Crystal; Space group; System; Theory; Remark; Result; expt.
4H-SnS₂; -; nanosheet, 2 layers; PBE+D3(BJ); -; computed direct band gap 1.672 eV; bulk SnS2 (CdI2 type (C6), P-3m1): smallest direct gap 2.88 eV (direct transition, optical absorption)
rutile VO₂; -; (100)-oriented surface, 4.5 Å film; DFT (PBEsol); -; workfunction 5.45 eV; VO2 (P21/c): work function 4.81 eV
intermetallic BaFeNiAl₉; #187; -; DFT (PBE); doubtful: it includes the strain energy of another functional's geometry; mixing energy relative to BaFe₂Al₉ and BaNi₂Al₉ in the P6/mmm structure -27.61 meV per atom; -
CdHgZn₃S₅ (cadmium mercury zinc sulfide); #160; -; Stillinger-Weber (force field); -; V/N 21.7 A^3/atom; -
WC-type TaC; -; (11-20)-oriented surface, 9.1 Å film; DFT (PBEsol); -; workfunction 4.17 eV; TaC (Fm-3m): work function 3.8 eV
InSbSeTe₂; #160; nanosheet, 2 layers; rev-vdW-DF2; doubtful; E_vac − E_CBM 4.52 eV; -
intermetallic IrRh₂Al₃; #65; -; r2SCAN meta-GGA; doubtful; average DOS within approximately ±0.4 eV of the Fermi level 0.255 states/eV per atom; -
Ga₈Te₃Se₄S; #156; Al on the Ga site (Al_Ga) (site 3 of 8), 1 in 24; HSE06@PBE; -; "computed largest Eg near the Fermi energy 0.917 eV; computed gap between the highest occupied and lowest unoccupied levels 0.917 eV"; -